Computed values

| crystal | space group | system | method | remark | result | measured |
|---|---|---|---|---|---|---|
| cubic MgGa5O8 | F-43m | - | DFT-r2SCAN | - | energy of formation -2.08 eV/atom | - |
| monoclinic SnO2 | C2/m | - | rSCAN | - | theoretical band gap 1.96 eV | SnO2 (P42/mnm): band gap = 3.6 eV (n-type) |
| monoclinic Ti2Nb4N3 | Cm | - | DFT-PBEsol | without LO-TO splitting | top optical phonon 624 cm-1 | - |
| orthorhombic Li3Sc3Ag3AlGa2 | Imm2 | - | DFT-r2SCAN | doubtful: the gap is so narrow that the bands may be crossed or inverted | theoretical band gap 0.04 eV | - |
| rhombohedral MgZnSSe | R3m | under biaxial strain of -1.6% in the (10-10) plane | DFT-HSE06 | - | theoretical band gap 3.06 eV | - |
| rhombohedral Ti3N | R-3c | - | MACE-MPA-0 (machine-learned potential) | without LO-TO splitting | top optical phonon 521 cm-1 | - |
| monoclinic PtNiS4 | P2/m | - | r2SCAN+D3(BJ) | - | lattice constant b 3.454 Å; lattice constant c 5.975 Å; density 6.184 g/cm³; mean distance to the nearest neighbour 2.293 Å; β of the conventional cell 90.16 ° | - |
| chalcopyrite-type CuPN2 | - | under biaxial strain of -1.6% in the (110) plane | PET-OMat-S+D3(BJ) (machine-learned potential) | - | energy relative to the unstrained cell 6.418 meV/atom; mean in-plane stress, positive in tension -6.793 GPa | - |
| LiLaSn2O6 | R3 | - | DFT-PBEsol | - | static permittivity 31.3 | - |
| orthorhombic BaCaAg2Sn2 | Imm2 | under biaxial strain of -1.5% in the (100) plane | MACE-MPA-0 (machine-learned potential) | - | lowest optical phonon at the zone centre (negative if imaginary) 42.46 cm⁻¹ | - |
| monoclinic Y4ZrSc3P4 | C2/m | - | DFT-PBEsol | - | bulk modulus 95 GPa | - |
| rhombohedral CdCN2 | R-3m | (0001) biaxial strain, ε_∥ = +1%, ε_⊥ = 0 | DFT-r2SCAN | without LO-TO splitting | top optical phonon 2026 cm-1 | - |
| tetragonal BeLiVO4 | I-4 | (100) biaxial strain, ε_∥ = +2.25%, ε_⊥ = 0 | DFT-r2SCAN | without LO-TO splitting | top optical phonon 883 cm-1 | - |
| beta-SrGeP2O8 | - | +0.5% axial strain in the [010] direction | DFT-HSE06 | - | theoretical band gap 6.41 eV | - |
| tetragonal MgScNO | P4/mmm | -1.2% axial strain in the [001] direction | DFT-HSE06 | - | theoretical band gap 1.99 eV | - |
| SrMg2Ag3 | P6/mmm | - | TM | doubtful: it includes the strain energy of another functional's geometry | energy of formation -0.13 eV/atom | - |
| monoclinic Cd2ZnSeSTe | C2 | - | r2SCAN+D4 | - | mean electron mass 0.12 m_e | - |
| rhombohedral Ba2GaAl | R3m | under biaxial strain of +4.5% in the (0001) plane | DFT-r2SCAN | - | lowest optical phonon at the zone centre (negative if imaginary) 48.76 cm⁻¹ | - |
| tetragonal Ti2PdZn | I4/mmm | - | DFT-PBEsol | - | resistivity times mean free path, ρλ (mean over directions) 6.457 10⁻¹⁶ Ω m²; resistivity times mean free path, ρλ (in the basal plane) 5.715 10⁻¹⁶ Ω m²; resistivity times mean free path, ρλ (along c) 8.723 10⁻¹⁶ Ω m²; Poisson's ratio (Hill average) 0.373; longitudinal speed of sound in a polycrystal 5.106 km/s; transverse speed of sound in a polycrystal 2.300 km/s | - |
| tetragonal NbCo3Al2 | P4/mmm | under 10 GPa | DFT-PBEsol | - | density of states within about 0.2 eV of the Fermi level 0.487 states/eV per atom | - |
| NbRu2RhAl2 | P4mm | - | DFT-PBEsol | - | energy of formation -0.65 eV/atom | - |
| tetragonal RhCu2Ga | P4/mmm | - | DFT-PBEsol | - | elastic constant C13 139.4 GPa; elastic constant C33 260.4 GPa; elastic constant C44 99.72 GPa; Poisson's ratio (Hill average) 0.316; longitudinal speed of sound in a polycrystal 5.423 km/s; transverse speed of sound in a polycrystal 2.811 km/s | - |
| tetragonal Cs2SF4Cl2 | I4/m | - | PBEsol+D3(BJ) | - | mean electronic relative permittivity 2.525; long-wavelength refractive index (mean over directions) 1.589; birefringence (extraordinary less ordinary index) 0.192 | - |
| hexagonal Zr2Se | P6_3/mmc | under biaxial strain of +0.5% in the (11-20) plane | DFT-HSE06 | without LO-TO splitting | top optical phonon 247 cm-1 | - |